Calculated properties

At the AMSET without the carriers' screening of phonons (r²SCAN's bands fitted to HSE06's, with spin-orbit coupling) level, Bi2SeS2 (Pnma) (temperature: 600, bands: hse06, carriers: electrons, doping: 19) shows a mobility of electrons at 600 K by AMSET of 16 cm²/(V s), a mobility of electrons at 600 K by AMSET along the second-best axis of 11 cm²/(V s), a share of polar phonons in the pure crystal's scattering of electrons at 600 K of 97 %, a rate at which polar phonons scatter electrons in the pure crystal at 600 K of 199.9 per ps, a mobility with 10¹⁹ electrons per cm³ at 600 K by AMSET of 16 cm²/(V s) and a conductivity with 10¹⁹ electrons per cm³ at 600 K by AMSET of 25 S/cm.
At the AMSET without the carriers' screening of phonons (r²SCAN's bands fitted to HSE06's, with spin-orbit coupling) level, AgYTe2 (P-421m, no. 113) shows a mobility of electrons at 600 K by AMSET of 17 cm²/(V s), a peak power factor with electrons at 600 K by AMSET of 17.9 μW/(cm K²), a Seebeck coefficient with 10¹⁹ electrons per cm³ at 600 K by AMSET of -410 μV/K, a peak figure of merit with electrons at 600 K for an assumed lattice of 0.59, a mobility of electrons at 600 K by AMSET along the second-best axis of 10 cm²/(V s) and a rate at which polar phonons scatter electrons in the pure crystal at 600 K of 170.0 per ps.
According to AMSET without the carriers' screening of phonons (r²SCAN's bands fitted to HSE06's, with spin-orbit coupling), alpha-germanium(II) sulfide has a mobility of electrons at 600 K by AMSET of 32 cm²/(V s), a peak power factor with electrons at 600 K by AMSET of 30.9 μW/(cm K²), a Seebeck coefficient with 10¹⁹ electrons per cm³ at 600 K by AMSET of -435 μV/K, a peak figure of merit with electrons at 600 K for an assumed lattice of 1.06, a mobility of electrons at 600 K by AMSET along the second-best axis of 25 cm²/(V s) and a rate at which polar phonons scatter electrons in the pure crystal at 600 K of 106.9 per ps.
According to AMSET without the carriers' screening of phonons (r²SCAN's bands fitted to HSE06's, with spin-orbit coupling), AgGa3As2Se2 (P-4m2) has a mobility of electrons at 600 K by AMSET of 564 cm²/(V s), a Seebeck coefficient with 10¹⁹ electrons per cm³ at 600 K by AMSET of -120 μV/K, a mobility of electrons at 600 K by AMSET along the second-best axis of 618 cm²/(V s), a rate at which polar phonons scatter electrons in the pure crystal at 600 K of 28.4 per ps, a share of polar phonons in the pure crystal's scattering of electrons at 600 K of 95 % and a ratio of the best axis's peak power factor with electrons at 600 K by AMSET to the worst axis's at that doping of 1.3.
At the AMSET without the carriers' screening of phonons (r²SCAN's bands fitted to HSE06's, with spin-orbit coupling) level, ordered Hg0.5Zn0.5Se0.5S0.5 (R3m, no. 160) shows a mobility of electrons at 600 K by AMSET of 151 cm²/(V s), a peak power factor with electrons at 600 K by AMSET of 3.5 μW/(cm K²), a Seebeck coefficient with 10¹⁹ electrons per cm³ at 600 K by AMSET of -135 μV/K, a peak figure of merit with electrons at 600 K for an assumed lattice of 0.18, a mobility of electrons at 600 K by AMSET along the second-best axis of 150 cm²/(V s) and a rate at which polar phonons scatter electrons in the pure crystal at 600 K of 89.5 per ps.
According to AMSET without the carriers' screening of phonons (r²SCAN's bands fitted to HSE06's, with spin-orbit coupling), ZnPtO3 (R-3) has a mobility of electrons at 600 K by AMSET of 4 cm²/(V s), a peak power factor with electrons at 600 K by AMSET of 10.5 μW/(cm K²), a Seebeck coefficient with 10¹⁹ electrons per cm³ at 600 K by AMSET of -527 μV/K, a peak figure of merit with electrons at 600 K for an assumed lattice of 0.50, a mobility of electrons at 600 K by AMSET along the second-best axis of 4 cm²/(V s) and a rate at which polar phonons scatter electrons in the pure crystal at 600 K of 254.4 per ps.
According to AMSET without the carriers' screening of phonons (r²SCAN's bands fitted to HSE06's, with spin-orbit coupling), stannite GaZn2CuSe4 (I-42m, no. 121) has a mobility of electrons at 600 K by AMSET of 230 cm²/(V s), a Seebeck coefficient with 10¹⁹ electrons per cm³ at 600 K by AMSET of -152 μV/K, a mobility of electrons at 600 K by AMSET along the second-best axis of 224 cm²/(V s), a rate at which polar phonons scatter electrons in the pure crystal at 600 K of 49.0 per ps, a share of polar phonons in the pure crystal's scattering of electrons at 600 K of 95 % and a conductivity with 10¹⁹ electrons per cm³ at 600 K by AMSET of 250 S/cm.
At the AMSET without the carriers' screening of phonons (r²SCAN's bands fitted to HSE06's, with spin-orbit coupling) level, Ag2MgGeSe4 (I-4) shows a mobility of electrons at 600 K by AMSET of 130 cm²/(V s), a peak power factor with electrons at 600 K by AMSET of 4.6 μW/(cm K²), a Seebeck coefficient with 10¹⁹ electrons per cm³ at 600 K by AMSET of -171 μV/K, a peak figure of merit with electrons at 600 K for an assumed lattice of 0.23, a mobility of electrons at 600 K by AMSET along the second-best axis of 124 cm²/(V s) and a rate at which polar phonons scatter electrons in the pure crystal at 600 K of 70.2 per ps.
According to AMSET without the carriers' screening of phonons (r²SCAN's bands fitted to HSE06's, with spin-orbit coupling), ilmenite-type VCuO3 (R-3, no. 148) has a mobility of electrons at 600 K by AMSET of 2 cm²/(V s), a peak power factor with electrons at 600 K by AMSET of 10.2 μW/(cm K²), a Seebeck coefficient with 10¹⁹ electrons per cm³ at 600 K by AMSET of -597 μV/K, a peak figure of merit with electrons at 600 K for an assumed lattice of 0.53, a mobility of electrons at 600 K by AMSET along the second-best axis of 3 cm²/(V s) and a rate at which polar phonons scatter electrons in the pure crystal at 600 K of 214.1 per ps.
At the AMSET, without screening, in r²SCAN with spin-orbit coupling level, ScSI (Pmmn, no. 59) (temperature: 600, carriers: electrons, doping: 19) shows a mobility of electrons at 600 K by AMSET of 2 cm²/(V s), a Seebeck coefficient with 10¹⁹ electrons per cm³ at 600 K by AMSET of -617 μV/K and a peak power factor with electrons at 600 K by AMSET of 11.5 μW/(cm K²).
According to AMSET without the carriers' screening of phonons (r²SCAN's bands fitted to HSE06's, with spin-orbit coupling), MgAg2GeS4 (I-4, no. 82) has a mobility of electrons at 600 K by AMSET of 68 cm²/(V s), a peak power factor with electrons at 600 K by AMSET of 4.1 μW/(cm K²), a Seebeck coefficient with 10¹⁹ electrons per cm³ at 600 K by AMSET of -210 μV/K, a peak figure of merit with electrons at 600 K for an assumed lattice of 0.21, a mobility of electrons at 600 K by AMSET along the second-best axis of 66 cm²/(V s) and a rate at which polar phonons scatter electrons in the pure crystal at 600 K of 87.4 per ps.
At the AMSET without the carriers' screening of phonons (r²SCAN's bands fitted to HSE06's, with spin-orbit coupling) level, ZnLuCsTe3 (Cmcm, no. 63) shows a mobility of electrons at 600 K by AMSET of 13 cm²/(V s), a peak power factor with electrons at 600 K by AMSET of 6.7 μW/(cm K²), a Seebeck coefficient with 10¹⁹ electrons per cm³ at 600 K by AMSET of -381 μV/K, a peak figure of merit with electrons at 600 K for an assumed lattice of 0.33, a mobility of electrons at 600 K by AMSET along the second-best axis of 5 cm²/(V s) and a rate at which polar phonons scatter electrons in the pure crystal at 600 K of 286.8 per ps.